LC-ωPBE gives HfV$_{2}$MoO$_{6}$ [R3, #146] (remark: doubtful) a calculated max. energy gap near E$_{F}$ of 6.675 eV, a calculated electronic gap between occupied and empty levels of 6.675 eV and a largest single-site spin moment (m$_{max}$) of 2.449 μB.

r2SCAN gives Sc$_\text{Zn}$ in spinel zinc gallium oxide (1 in 8) a lattice constant a of 8.375 Å, a mean dopant–neighbour distance over the 4 closest atoms of 1.986 Å and a relative variation of the volume per atom of 1.692 %.

PBEsol predicts that Ru$_{3}$Co$_{2}$Rh$_{3}$ [Pmm2, #25] has a near-Fermi-level density of states (DOS, window half-width ≈ 0.4 eV) of 1.277 states/eV per atom, a spin polarization P close to the Fermi level of 1.42 %, a largest single-site spin moment (m$_{max}$) of 1.233 μB and an excess enthalpy over a mechanical mixture of Pmm2 Ru$_{3}$Rh$_{5}$ and Pmm2 Ru$_{3}$Co$_{5}$ of 24.32 meV/atom.

r2SCAN gives MgZn3Ge2Si2O12 [P1] an average distance d$_{avg}$ from Zn to the 6 nearest atoms of 2.209 Å.

r2SCAN+SOC predicts that In$_{4}$SbTe$_{3}$ [I4/mmm, #139] has a near-Fermi-level density of states (DOS, window half-width ≈ 0.2 eV) of 0.341 states/eV per atom.

r2SCAN predicts that a (110) slab of RbSnCl$_{2}$I [P$\bar{1}$, #2] (9.2 Å film) has a calculated E$_{g}$ of 3.60 eV.

PBEsol gives Sn$_\text{W}$ in barium tungsten oxide [C2/c, #15] (1 in 4) a net magnetic moment of the simulation cell (spin only) of 2 μB and a largest single-site spin moment (m$_{max}$) of 0.516 μB.

PET-OMAD-S (machine-learned potential) gives neutral V$_\text{Mo}$ (site 1 of 5) in WMo$_{5}$N$_{3}$ [P3m1, #156] (36-atom cell, from the pure elements) an E$_{f}$ of 2.81 eV.

PBEsol gives a neutral Ba vacancy in Ba2LaFeO6 [Fm-3m] (30-atom cell) (remark: not the ground state) a net magnetic moment of the simulation cell (spin only) of 11 μB and a largest single-site spin moment (m$_{max}$) of 2.264 μB.

MEAM (force field) predicts that Cr5Fe3 [Cmmm] has a lowest zone-centre optic mode frequency (negative when imaginary) of 61.57 cm^-1.

r2SCAN+SOC gives Ta3Nb2C2N3 [P3m1] a near-Fermi-level density of states (DOS, window half-width ≈ 0.4 eV) of 0.432 states/eV per atom.

LDA predicts that N substituting for C (site 2 of 4) in Nb2W5C7 [P-6m2] (14.3% N) has a near-Fermi-level density of states (DOS, window half-width ≈ 0.4 eV) of 0.266 states/eV per atom.